First-principles data

r2SCAN meta-GGA gives Y5Cu2Ga (I4/mcm, No. 140) a net magnetic moment of 0.10 μB/atom.
r2SCAN meta-GGA predicts that HfMnIr2 (Fm-3m, No. 225) has a net magnetic moment of 1.25 μB/atom.